First-principles data

4H-CSi, Si-site Pb (PbSi), 4H polytype, hexagonal (h) Si site, neutral, 1e20 defects/cm³ by r²SCAN + T-matrix and Boltzmann transport (remark: this method missed its lab check) → average phonon-defect scattering rate at 2 THz due to the mass difference only 5.0 ns⁻¹, average phonon-defect scattering rate at 3 THz due to the mass difference only 72 ns⁻¹, average phonon-defect scattering rate at 4 THz due to the mass difference only 890 ns⁻¹, average phonon-defect scattering rate at 6 THz due to the mass difference only 130 ns⁻¹, average phonon-defect scattering rate at 8 THz due to the mass difference only 61 ns⁻¹, average phonon-defect scattering rate at 12 THz due to the mass difference only 69 ns⁻¹